DFT (r2SCAN) run on monoclinic ZrO2 (space group P2_1/c, no. 14), Mg(Zr)-Ge(Zr) associate, q = -2 (remark: such values missed their lab check) finished: initial-state chemical shift of the oxygen 1s binding energy for one atom 0.8 Å from the centre of the defect, referenced to the perfect lattice = -0.58 eV, initial-state chemical shift of the oxygen 1s binding energy for one atom 2.2 Å from the centre of the defect, referenced to the perfect lattice = -0.10 eV, O 1s binding energy shift from the defect-free crystal in the initial-state approximation, for one atom 2.4 Å from the defect centre (lower value of 2 site types at this distance) = -0.70 eV, initial-state chemical shift of the oxygen 1s binding energy, referenced to the perfect lattice, for the atom with the higher value of 2 distinct kinds lying 2.4 Å from the centre of the defect = -0.08 eV, O 1s binding-energy shift from the defect-free crystal in the initial-state approximation (average of 2 atoms 3.0 Å from the defect center, 3rd highest shift of 3 distinct groups at that distance) = -0.78 eV, initial-state O 1s core-level shift (ΔBE) from pristine bulk for one atom in the shell 3.0 Å from the defect center, ranked 2nd of the shell's 3 site classes by decreasing value = -0.56 eV
DFT (r2SCAN) run on monoclinic HfO2 (space group P2_1/c, no. 14), Sn(Hf)-In(Hf) associate, q = -1 (remark: such values missed their lab check) finished: O 1s binding energy shift from the defect-free crystal in the initial-state approximation, for one atom 1.4 Å from the defect centre (lower value of 2 site types at this distance) = -0.23 eV, initial-state chemical shift of the oxygen 1s binding energy, referenced to the perfect lattice, for the atom with the higher value of 2 distinct kinds lying 1.4 Å from the centre of the defect = -0.16 eV, initial-state chemical shift of the oxygen 1s binding energy for one atom 2.4 Å from the centre of the defect, referenced to the perfect lattice = -0.21 eV, initial-state chemical shift of the oxygen 1s binding energy for one atom 2.5 Å from the centre of the defect, referenced to the perfect lattice = -0.46 eV, O 1s binding energy shift from the defect-free crystal in the initial-state approximation, for one atom 2.9 Å from the defect centre (lower value of 2 site types at this distance) = -0.27 eV, initial-state chemical shift of the oxygen 1s binding energy, referenced to the perfect lattice, for the atom with the higher value of 2 distinct kinds lying 2.9 Å from the centre of the defect = 0.02 eV